| Compound | Space group | Method | Product of resistivity and mean free path [×10⁻¹⁶ Ω m²] | ħω_p,min [eV] | ħω_p (max) [eV] | Product of bulk resistivity and mean free path (ρ0λ) along the optimal axis [×10⁻¹⁶ Ω m²] | Worst-axis resistivity scaling figure of merit ρ0 × λ [×10⁻¹⁶ Ω m²] | Spin polarization of the current [%] |
|---|---|---|---|---|---|---|---|---|
| Sm7Rh3 | P63mc | r²SCAN | 50.2 | 1.16 | 1.26 | 46.6 | 52.3 | 0.0 |